| Compound | Space group | Case | Theory | V/N [Å^3/atom] |
|---|---|---|---|---|
| Sc3 Se4 | Cmmm | without spin polarization | r²SCAN+rVV10 | 22.4 |